First-principles data

DFT (r2SCAN) gives C1 Ga1 N1 Nb1 (P6̄m2, hexagonal) a density of states within about 0.2 eV of the Fermi level of 0.515 states/eV per atom. DFT (r2SCAN) gives As1 Ba1 Cu1 F1 (P4/nmm, tetragonal) a density of states within about 0.2 eV of the Fermi level of 0.346 states/eV per atom. AM05 gives Mn1 Nb2 Zr1 (P4/mmm, tetragonal) (under uniaxial strain of +4.5% in the [110] direction, other dimensions fixed) a density of states within about 0.2 eV of the Fermi level of 1.018 states/eV per atom and a mean Fermi velocity of 3.327 10⁵ m/s. AM05 gives Co2Pd2Mn (I4mm) a density of states within about 0.2 eV of the Fermi level of 0.970 states/eV per atom, a spin polarisation near the Fermi level of -17.02 % and a largest spin moment on one atom of 3.357 μB.